Relaxed structures from a DFT study of a Si dangling bond (backed by three O) near the interface of SiO2 on Si(001) (model 4)

They can include metastable forms and reference structures, such as a clean host or a free molecule. Learned potentials proposed many of the starting structures, and made any amorphous part.

A reaction's end (H7O109Si165, charge +1), relaxed in HSE06:
281
Lattice="11.5491 0 0 0 11.5491 0 0.6552 -0.0234 34.7783" pbc="T T T"
Si 10.497 0.006 0.255
O 7.768 7.349 0.29
Si 6.162 11.206 0.378
O 9.934 1.494 0.557
Si 6.214 7.717 0.578
Si 1.322 3.946 0.81
Si 1.312 11.541 0.808
O 6.215 1.189 0.919
Si 10.485 4.196 0.949
O 5.558 6.343 1.122
Si 1.474 7.692 1.093
Si 10.637 7.704 1.107
O 9.707 10.741 1.409
O 5.906 3.767 1.697
Si 1.866 1.948 2.037
Si 9.826 2.261 2.033
Si 5.995 9.549 2.044
Si 5.968 2.193 2.189
Si 1.982 5.715 2.246
Si 1.932 9.691 2.194
Si 5.848 5.288 2.324
Si 9.943 5.9 2.379
Si 9.877 9.448 2.398
Si 3.904 1.883 3.35
Si 3.998 9.597 3.372
Si 7.925 1.944 3.459
Si 7.873 5.716 3.508
Si 7.835 9.511 3.537
Si 0.086 1.92 3.55
Si 3.917 5.628 3.595
Si 0.214 5.745 3.78
Si 0.196 9.63 3.764
Si 3.974 7.667 4.804
Si 3.992 11.52 4.768
Si 7.885 11.523 4.803
Si 3.916 3.703 4.899
Si 7.903 3.81 4.897
Si 7.808 7.616 4.907
Si 0.151 0.045 4.986
Si 0.141 3.773 5.002
Si 0.193 7.685 5.061
Si 5.909 3.785 6.187
Si 5.87 7.654 6.219
Si 5.927 11.541 6.151
Si 2.069 3.753 6.328
Si 9.762 3.806 6.319
Si 2.146 7.678 6.316
Si 9.74 7.655 6.277
Si 2.126 11.537 6.253
Si 9.743 11.527 6.269
Si 5.908 9.608 7.543
Si 5.928 1.884 7.574
Si 2.105 5.721 7.629
Si 5.891 5.715 7.56
Si 9.763 5.742 7.636
Si 2.11 9.617 7.638
Si 9.751 9.587 7.61
Si 2.101 1.86 7.68
Si 9.749 1.88 7.651
Si 7.813 5.738 8.937
Si 7.815 9.584 8.936
Si 4.04 1.899 8.993
Si 7.821 1.893 8.981
Si 11.69 1.869 8.989
Si 4.02 5.716 8.984
Si 11.706 5.734 8.961
Si 4.036 9.611 8.988
Si 11.692 9.581 8.957
Si 7.832 3.839 10.317
Si 11.696 3.816 10.328
Si 11.705 7.648 10.319
Si 4.028 7.651 10.324
Si 7.825 7.654 10.3
Si 4.033 11.536 10.35
Si 7.821 11.495 10.298
Si 11.669 11.496 10.33
Si 4.031 3.817 10.368
Si 2.066 11.499 11.646
Si 2.073 3.812 11.685
Si 5.959 3.841 11.73
Si 9.756 3.85 11.675
Si 2.09 7.628 11.668
Si 5.94 7.641 11.706
Si 9.759 7.652 11.653
Si 5.954 11.528 11.709
Si 9.725 11.515 11.666
Si 2.041 1.867 12.999
Si 9.691 1.916 13.002
Si 2.091 9.567 12.983
Si 5.916 9.582 13.023
Si 9.757 9.577 12.995
Si 6.015 1.913 13.063
Si 2.09 5.721 13.075
Si 5.969 5.745 13.128
Si 9.766 5.762 13.072
Si 4.024 1.808 14.257
Si 11.608 1.893 14.305
Si 11.711 9.602 14.303
Si 11.695 5.773 14.429
Si 3.987 9.51 14.365
Si 7.842 9.616 14.35
Si 7.892 1.999 14.544
Si 4.018 5.688 14.453
Si 7.894 5.786 14.531
Si 4.045 11.458 15.639
Si 11.687 11.523 15.646
Si 3.971 3.654 15.661
Si 11.613 3.785 15.698
Si 11.694 7.756 15.745
Si 7.918 11.508 15.726
Si 3.981 7.627 15.793
Si 7.826 7.782 15.804
Si 7.992 3.943 16.044
Si 2.015 3.36 16.837
Si 2.099 0.292 16.861
Si 5.971 0.053 16.986
Si 2.036 7.7 17.134
Si 9.776 8.157 17.059
Si 9.836 11.264 17.062
O 6.782 4.006 17.183
Si 5.9 7.611 17.151
O 2.035 1.829 17.424
Si 5.434 3.116 17.394
Si 9.957 3.961 17.375
O 5.939 1.586 17.509
O 9.844 9.709 17.637
H 5.947 6.281 17.808
O 1.983 4.332 18.136
O 2.136 10.89 18.175
O 6.044 10.655 18.326
O 9.902 0.707 18.377
O 9.779 7.234 18.418
Si 1.858 5.877 18.564
Si 2.429 9.411 18.742
O 4.655 3.321 18.81
Si 5.564 9.191 18.84
Si 10.364 5.791 18.908
Si 9.835 2.229 18.97
O 3.979 9.262 19.176
O 0.39 5.995 19.261
O 3.109 6.119 19.546
O 8.427 2.382 19.77
O 11.008 2.476 20.087
H 10.249 9.373 20.121
O 1.597 9.452 20.161
Si 4.582 2.823 20.345
O 6.304 8.836 20.256
O 9.647 5.541 20.355
H 9.879 9.989 20.399
O 5.42 6.383 20.709
O 0.88 0.445 20.773
O 3.615 1.602 20.812
O 6.028 2.273 20.768
Si 3.949 5.729 20.848
Si 7.56 2.447 21.12
O 4.122 4.151 21.141
Si 6.303 7.597 21.296
Si 1.439 10.58 21.303
Si 11.689 1.762 21.361
O 7.834 7.122 21.474
Si 9.25 6.404 21.647
O 10.363 7.624 21.834
O 7.726 3.854 21.912
O 3.099 6.356 22.054
Si 10.422 9.173 22.062
O 2.769 10.951 22.125
Si 3.648 0.792 22.25
O 8.028 1.304 22.177
O 0.999 2.817 22.241
O 11.811 9.878 22.251
O 10.608 1.113 22.368
H 5.003 0.397 22.625
O 9.117 9.895 22.578
O 5.704 7.991 22.739
O 9.316 5.524 23
Si 9.281 1.428 23.203
Si 8.438 4.194 23.323
O 3.034 1.764 23.4
Si 1.919 2.923 23.598
Si 2.852 5.981 23.59
O 9.343 2.934 23.788
O 2.565 4.4 23.759
O 1.556 6.855 24.035
Si 8.743 10.308 24.143
O 9.153 0.303 24.35
Si 5.399 7.547 24.263
O 4.203 6.46 24.367
O 7.184 10.137 24.39
O 7.358 4.46 24.482
O 1.059 2.645 24.945
O 6.757 6.935 24.916
O 9.667 9.274 24.95
O 5.049 8.87 25.129
Si 0.939 7.045 25.509
Si 7.239 5.576 25.64
Si 6.116 9.994 25.61
O 11.17 6.118 25.708
O 12.008 8.573 25.82
O 5.225 2.408 25.892
O 5.333 11.37 25.868
H 5.443 3.289 26.211
Si 10.525 9.049 26.317
O 8.658 5.69 26.377
Si 0.935 2.312 26.524
O 2.121 6.532 26.472
O 6.13 5.131 26.738
Si 5.51 1.127 26.817
O 11.264 1.287 26.769
Si 10.062 6.256 26.895
O 6.99 9.533 26.901
O 2.278 1.584 27.02
O 10.429 10.405 27.131
O 9.9 7.844 27.195
O 7.013 1.092 27.396
O 0.7 3.629 27.425
Si 10.667 0.264 27.866
O 2.722 10.69 27.917
Si 2.609 6.58 28.006
O 4.527 1.043 28.114
Si 5.729 5.906 28.123
O 4.138 6.104 28.127
Si 2.947 0.727 28.204
O 10.588 5.479 28.204
O 6.566 7.284 28.207
Si 6.447 8.894 28.295
O 4.878 9.236 28.256
O 9.342 0.933 28.458
O 2.47 8.113 28.464
Si 11.916 4.643 28.64
Si 3.356 9.43 28.699
Si 7.826 1.338 28.762
O 1.634 5.631 28.863
O 11.641 11.471 29.094
O 7.668 2.893 29.168
O 6.175 5.026 29.37
O 7.24 9.499 29.556
O 2.309 1.09 29.66
O 7.265 0.493 30.005
O 11.646 3.917 30.038
Si 6.74 3.754 30.163
Si 0.951 0.467 30.343
O 3.397 9.722 30.262
O 5.453 2.954 30.736
Si 7.308 10.612 30.747
H 7.373 6.771 31.044
O 11.617 1.564 31.119
O 7.636 4.277 31.405
O 1.31 10.806 31.357
Si 11.666 3.143 31.456
O 6.823 7.437 31.457
Si 2.524 9.765 31.603
O 8.665 10.565 31.637
O 6.02 10.514 31.709
O 2 8.29 32.027
O 4.532 1.085 32.341
Si 5.01 2.608 32.262
O 1.453 3.325 32.317
O 4.347 7.125 32.279
O 10.451 3.657 32.374
Si 5.897 7.009 32.706
O 3.576 10.252 32.718
Si 4.935 11.118 32.739
O 3.907 3.641 32.803
O 2.208 5.725 32.824
Si 2.855 7.201 32.887
Si 7.181 4.215 32.975
Si 9.21 10.309 33.147
O 6.32 2.864 33.185
O 6.253 5.512 33.202
O 9.537 8.727 33.191
Si 2.453 4.171 33.253
O 10.052 6.122 33.301
O 10.595 11.075 33.561
Si 10.016 4.522 33.683
O 8.45 4.167 33.945
O 6.145 8.032 33.941
Si 9.78 7.473 34.177
O 8.083 10.801 34.207
O 5.48 11.088 34.246
H 2.742 0.015 34.339
O 2.883 7.685 34.417
